tetragonal Sc4AsS3 (I4/mmm, No. 139), (100) surface plane, 7.8 Å film by r²SCAN+D3(BJ)-ATM (remark: doubtful) => DOS within ~0.2 eV of EF 0.477 states/eV per atom
rhombohedral platinum lead bismuth iodide (PtPbBi6I12) (R-3, No. 148), selenium incorporated on the iodine sublattice (SeI) (2-fold site), 1 in 24 by HSE06+D3(BJ) => calculated largest energy gap near the Fermi level 1.389 eV, calculated energy of the lowest unoccupied state relative to the highest occupied state 0.000 eV
monoclinic Ge5Se6 (C2/m, No. 12) by DFT (PBEsol) => average distance from Se to its 5 nearest neighbors 2.713 Å
hexagonal scandium phosphide (Sc7P3) (P63mc, No. 186) by DFT (PBEsol) => DOS within ~0.4 eV of EF 0.995 states/eV per atom
trigonal Co-Ag-Cu compound CoAg4Cu3 (P3m1, No. 156) by DFT-LDA => DOS within ~0.4 eV of EF 0.534 states/eV per atom, spin polarization around the Fermi energy -42.98 %, maximum atom-resolved spin moment 1.692 μB
CsTlI4 (P21/c) by HSE06 hybrid DFT => formation energy per atom -0.94 eV per atom
Nb4AlB (P4/mcc) by DFT (PBEsol) => C33 326.6 GPa, C44 136.5 GPa, νH 0.267, longitudinal wave speed cL in a polycrystal 6.697 km s⁻¹, vt (polycrystal) 3.777 km s⁻¹, θD from the mean sound velocity 504.6 K
hexagonal scandium niobium carbide (ScNbC2) (P63/mmc, No. 194), (11-20) surface plane, 8.0 Å film by r2SCAN meta-GGA => DOS within ~0.2 eV of EF 0.461 states/eV per atom
orthorhombic Fe-Co-Ni compound FeCo3Ni12 (Amm2, No. 38) by r2SCAN meta-GGA => formation energy per atom -0.03 eV per atom
monoclinic Ag2HgSnS3Te (Cm, No. 8) by PET-OMAD-S+D3(BJ) (machine-learned potential) => formation energy per atom -0.21 eV per atom
A15 niobium-germanium (Pm-3n, No. 223), rhenium incorporated on the niobium sublattice (ReNb), 1 in 24 by DFT-LDA => DOS within ~0.4 eV of EF 1.035 states/eV per atom
Na2MgH4Se2O10 (P-1) by AM05 => calculated largest energy gap near the Fermi level 3.944 eV, calculated energy of the lowest unoccupied state relative to the highest occupied state 3.944 eV
monoclinic indium aluminum arsenide (InAl5As6) (C2, No. 5) by PET-OMAD-S (machine-learned potential) => lowest q = 0 optical phonon frequency ν_opt (minus sign if imaginary) 62.07 1/cm
tetragonal Ti-Co-Al compound TiCo4Al5 (P4/mmm, No. 123), neutral cobalt antisite on the titanium site (CoTi), 40-atom cell by DFT (PBEsol) => average outward displacement of the defect's nearest neighbors -0.040 Å, maximum host-atom displacement 0.063 Å
Ga5Al2P4Sb3 (Cm), S substituting for Sb (site 2 of 3), 1 in 9 by mBEEF => calculated energy of the lowest unoccupied state relative to the highest occupied state 0.000 eV
Ca2MgPAs (Cmc21), neutral P vacancy, 30-atom cell, from the pure elements by DFT (PBEsol) => formation energy 3.46 eV